Calculated properties

compound	case	functional	remark	passivation energy relative to H₂ and F₂ molecular reservoirs (negative = exothermic), EF at midgap of amorphous InGaZnO₄ [eV]	passivation reaction energy (negative if exothermic) from HF (Fermi level at mid-gap of amorphous InGaZnO4) [eV]
near-interface O vacancy with both H and F added, for a-Al₂O₃ on a-InGaZnO₄	0.7 Å deep in a-InGaZnO₄, measured from interface 2	r2SCAN	one site in one model; a lower structure may be missing; an unsure charge correction; not checked against measurements	-6.04	-3.22
complex of an O vacancy with extra H and F near the SiO₂/InGaZnO₄ interface (both amorphous, model 2)	0.5 Å deep in a-InGaZnO₄, measured from interface 2	HISS	one site in one model; the defect moves or rebonds away from this site; a lower structure may be missing; not checked against measurements	-4.69	-1.65